Simulation summary

| crystal | system | theory | remark | result |
|---|---|---|---|---|
| amorphous In-Zn oxide (In:Zn = 1:3) | In atom (bonded to 5 O; 3.26 Å from the defect) at interstitial H (charge -1; as H on metal; nearest metals Zn at 1.7 Å, Zn at 1.7 Å, Zn at 2.5 Å, Zn at 2.7 Å and Zn at 2.8 Å) | r²SCAN | not checked against measurements; a learned potential made the glass; usually not the lowest form at this charge; without the cell's charged background, about 0.2 eV higher per unit of positive charge; with the core hole its sign may differ | In 1s XPS binding energy shift (initial-state approximation) referenced to the mean of all In sites in the defect-free film 0.08 eV; initial-state contribution to the In 1s binding energy shift, referenced to the same atom with no defect present -0.02 eV |
| CH<sub>3</sub>CHCH/RuSi(110) (CsCl-type, Ru/Si-terminated) | - | rev-vdW-DF2 | - | nearest-neighbour C_ads–Si_surf distance 1.86 Å; nearest-neighbour C_ads–Ru_surf distance 2.22 Å; nearest-neighbour H_ads–Ru_surf distance 1.94 Å; longest intra-adsorbate C-H bond length 1.16 Å; maximum C–C bond distance in the adsorbate 1.51 Å |
| aqueous cleavage of the Hf-O bond of Hf(OH)3-OZr(OH)3 (a cluster model of doped or mixed HfO2) by HF2⁻ | 1 M etchant, 3 more waters treated explicitly, bond from the metal to the incoming group forms first | ωB97M-V/SMD//B3LYP-D4 | this method missed its lab check; includes the metal's uptake of water; the metal may hold too few waters; forms with a further bridge, which can be much lower, were left out | G(INT3) − G(separated reactants) at 25 °C with the bond intact and a new non-water group bound to the metal -139.5 kJ mol⁻¹; free energy of the Hf–O bond-breaking transition state TS4 relative to the isolated reactants at 25 °C -84.7 kJ mol⁻¹; relative free energy of the product complex (PC) at 25 °C, with the sum of the isolated reactants set to zero -123.3 kJ mol⁻¹ |
| antipolar orthorhombic (Pbca) ZrO<sub>2</sub> doped with 6.25 cat.% Ni, charge-compensated by oxygen vacancies on 3.12% of the O sites | 0 GPa, Zr<sub>30</sub>Ni<sub>2</sub>O<sub>62</sub> quasirandom supercell, single configuration | r²SCAN | not checked against measurements | relative energy (polar Pca2_1 phase = 0) -4.1 meV per formula unit |
| CaCu5-type LaCu<sub>5</sub> | - | TASK | not checked against measurements | resistivity–mean free path product for transport along a, constant-λ approximation 13.7 ×10⁻¹⁶ Ω m²; resistivity–mean free path product for transport along c, constant-λ approximation 6.46 ×10⁻¹⁶ Ω m²; (ρ₀λ)_avg, average over transport directions, constant mean free path 9.98 ×10⁻¹⁶ Ω m² |
| *CHNH → *HCN + *H over Ru(10-15) | - | r2SCAN+rVV10//rev-vdW-DF2 | not checked against measurements | reaction energy at infinite separation of the adsorbed species -0.44 eV |
| otherwise hydrogen-covered silicon (001)-(2×1) surface with SB steps in the nonrebonded configuration | reaction CH3* + H* → CH4(g) (recombinative desorption) at two neighbouring atoms of a step's edge (Si-CH3 and Si-H), 4.73 nm² surface cell | HSE06-D3(BJ)//r2SCAN+rVV10 | r2SCAN+rVV10 missed its lab check on barriers; a spin crossing wasn't calculated; a state with two lone dangling bonds may have a lower, spin-polarized form | activation barrier 2.99 eV |
| gas-phase ligand-exchange reaction GaF<sub>3</sub> + Si<sub>2</sub>H<sub>6</sub> → GaHF<sub>2</sub> + SiH<sub>3</sub>SiH<sub>2</sub>F | - | transition-state theory with Eckart tunneling on CCSD(T)//ωB97X-D3(BJ) | not checked against measurements; overstated, as the saddle lies below the reactants; its basis overbinds saddles with such heavy atoms, so the barrier is probably too low | log₁₀ of the rate coefficient in cm³ molecule⁻¹ s⁻¹ at 100 °C in the high-pressure limit -15.6; log₁₀ of the rate coefficient in cm³ molecule⁻¹ s⁻¹ at 200 °C in the high-pressure limit -15.2; log₁₀ of the rate coefficient in cm³ molecule⁻¹ s⁻¹ at 300 °C in the high-pressure limit -15.0; log₁₀ of the rate coefficient in cm³ molecule⁻¹ s⁻¹ at 400 °C in the high-pressure limit -14.8 |